Computed values

Task: estimate the DFT (r2SCAN) result for γ-Li3PS4.
Answer: density 1.90 g/cm³, energy above competing phases -27 meV/atom and cohesive energy 3.57 eV/atom

Q: What does DFT (r2SCAN) give for Lu2AgBiTe2 (No. 164)?
A: The electronic permittivity is 12.58.